Computed values

We ran LDA on the (100) facet of KNa2P in Pmmn, No. 59 (4.9 Å slab) and found that its calculated band gap is 0.22 eV.

When TiNb2Mo6 in P-31m, No. 162 is calculated with LDA, the DOS within ~0.4 eV of EF is 0.725 states/eV per atom.

We ran r2SCAN on a (110) film of VFe2Pt3 (~8 Å thick ({110} of the parent tetragonal lattice), outermost Fe replaced by Mn) (remark: doubtful) and found that its DOS within ~0.2 eV of EF is 0.748 states/eV per atom, its spin polarisation in the vicinity of the Fermi level is -25.14 % and its maximum spin magnetic moment on a single atom is 4.320 μ_B.

We ran mBEEF on Al substituting for In in Y6PtIn2 in P-62m (1 in 6) and found that its DOS within ~0.4 eV of EF is 1.271 states/eV per atom.

When Sn4BiP2 in C2/m, No. 12 is calculated with PBEsol, the DOS within ~0.4 eV of EF is 0.429 states/eV per atom.

When neutral arsenic on the gallium site (site 4 of 6) in Ga6NPAs4 in Cm, No. 8 (36-atom host supercell) is calculated with r2SCAN (remark: doubtful: the result may have an error that comes from the set-up or the analysis), the average displacement of first-nearest-neighbor atoms away from the defect site is 0.654 angstrom.

We ran LDA on MnP-type vanadium monosulfide and found that its DOS within ~0.4 eV of EF is 0.900 states/eV per atom.

When an iodine atom occupying a chlorine lattice site in potassium hexachloromanganate(II) in Im-3m, No. 229 (1/18 substitution) is calculated with PBEsol, the calculated largest energy gap near the Fermi level is 1.822 eV and the calculated occupied-unoccupied gap is 1.822 eV.

When SrHN in I4mm, No. 107 is calculated with optB88-vdW, the calculated direct gap Eg,dir is 1.786 eV.

When the (100) facet of YTiGe in I4/mmm, No. 139 (8.0 Å slab) is calculated with r2SCAN, the surface energy γ is 1.67 J/m2.

When an indium atom occupying an aluminum lattice site in LaYAl2 in P4/mmm, No. 123 (1/16 substitution) is calculated with PBEsol, the DOS within ~0.4 eV of EF is 0.517 states/eV per atom.

When Cs2SnBr4I2 in I4/mmm, No. 139 is calculated with r2SCAN+SOC (remark: doubtful: it includes the strain energy of another functional's geometry), the ΔEf is -1.45 eV/atom.

When the (010) surface of ScBiO3 in P21/c (11.1 Å film) is calculated with r2SCAN, the electron affinity (EA) is 3.30 eV.

When a tungsten atom occupying a magnesium lattice site in LiNbO3-type magnesium titanate (1/8 substitution) is calculated with r2SCAN+D3(BJ)-ATM (remark: doubtful: the result may have an error that comes from the set-up or the analysis), the maximum spin magnetic moment on a single atom is 0.996 μ_B.

When the (010) facet of MnFeB2 in Amm2, No. 38 (4.3 Å slab) is calculated with r2SCAN+rVV10, the net magnetic moment μ is 1.25 μ_B/atom.

We ran HISS+SOC on InGaPSb in I212121, No. 24 and found that its calculated largest energy gap near the Fermi level is 1.174 eV and its calculated occupied-unoccupied gap is 1.174 eV.

We ran LDA on Ga5AlAs2Sb4 in Cm, No. 8 and found that its calculated occupied-unoccupied gap is 0.000 eV.

We ran r2SCAN on neutral niobium on the iridium site in Ti3Nb3Ir2 in R32, No. 155 (32-atom simulation cell, with respect to the elemental phases) and found that its formation energy E_f is 2.89 eV.

We ran rev-vdW-DF2 on a sheet of BiSbSeTe2 in R-3m (1 layer) and found that its ΔEf is -0.18 eV/atom.

When MnPd9Au2 in P4/mmm, No. 123 is calculated with r2SCAN, the lattice constant a is 3.938 angstrom and the c is 11.85 angstrom.

We ran r2SCAN on a neutral missing gallium atom in Mg2AuGaSe4 in I-42m, No. 121 (32-atom host supercell) and found that its maximum spin magnetic moment on a single atom is 0.117 μ_B.

When Er2Zr2O7 in C2/m, No. 12 is calculated with DD-RSH-CAM, the calculated band gap is 7.04 eV.

We ran optB88-vdW on a sheet of Au2BrI in P42cm (1 layer) (remark: doubtful) and found that its ionization potential is 5.11 eV.

We ran r2SCAN on the (11-20) facet of NiCu3 in P-6m2, No. 187 (7.5 Å slab) and found that its net magnetic moment μ is 0.11 μ_B/atom.

When a neutral missing barium atom in BaAuZn2Ge in I4mm, No. 107 (25-atom simulation cell, with respect to the elemental phases) is calculated with PBEsol, the formation energy E_f is 3.37 eV.

We ran PBEsol on the (11-20) surface of MgYPt2Si2 in P-3m1 (10.5 Å film) and found that its DOS within ~0.2 eV of EF is 0.538 states/eV per atom.

We ran HSE06 on Cs2MnF5 in P4/mmm, No. 123 (remark: not the ground state) and found that its calculated largest energy gap near the Fermi level is 3.322 eV, its calculated occupied-unoccupied gap is 3.322 eV and its maximum spin magnetic moment on a single atom is 3.477 μ_B.

When the (010) surface of MnCoB2 in Pmc21 (7.9 Å film) is calculated with PBEsol, the DOS within ~0.2 eV of EF is 0.661 states/eV per atom, the spin polarisation in the vicinity of the Fermi level is -47.32 % and the maximum spin magnetic moment on a single atom is 2.775 μ_B.

When Nb6AgHg3 in Amm2, No. 38 is calculated with r2SCAN, the mean separation ⟨d⟩ between mercury and its 14 closest neighbors is 3.143 angstrom.

When the (110) facet of Ti2WCu in P4/mmm, No. 123 (6.7 Å slab) is calculated with r2SCAN, the WF is 4.47 eV.

We ran MS-B86bl on a (10-10) film of Y3PSe2 (~14 Å slab cut parallel to {211} of the cubic parent structure, with In occupying the outermost Y sites) and found that its calculated band gap is 0.00 eV.

We ran r2SCAN on the (11-20) surface of Au3AgZn4 in R-3m (11.0 Å film) (remark: doubtful) and found that its DOS within ~0.2 eV of EF is 0.319 states/eV per atom.